[DFT-r2SCAN] LaGaO2 [P4/nmm]: calculated energy band gap = 0.00 eV
[r²SCAN+rVV10] orthorhombic BBi [Cmme, No. 67]: calculated energy band gap = 0.00 eV
[DFT-r2SCAN] hexagonal iron antimonide (Fe3Sb) [P63/mmc, No. 194]: calculated energy band gap = 0.00 eV
[DFT-HSE06] monoclinic magnesium scandium chloride (MgScCl4) [P2/m, No. 10]: calculated energy band gap = 1.66 eV
[DFT-HSE06] tetragonal CrSeI [I41md, No. 109]: calculated energy band gap = 1.10 eV
[DFT-HSE06] AlAsO4 [I-4]: calculated energy band gap = 6.64 eV
[r²SCAN+U] CaNiIn2O5 [Pmc21]: calculated energy band gap = 1.75 eV
[DFT-r2SCAN] MgTaO3 [Pnma]: calculated energy band gap = 0.98 eV
[DFT-HSE06] monoclinic Mg3(BO3)(CO3)(OH) [Cm, No. 8]: calculated energy band gap = 6.66 eV
[DFT-HSE06] orthorhombic sodium bismuth oxide (NaBiO2) [Fdd2, No. 43]: calculated energy band gap = 2.29 eV
[DFT-r2SCAN] trigonal scandium indium nitride (ScIn2N3) [P-3m1, No. 164]: calculated energy band gap = 1.64 eV
[r²SCAN+rVV10] monoclinic gold tin oxide (Au2SnO4) [Pc, No. 7]: calculated energy band gap = 0.39 eV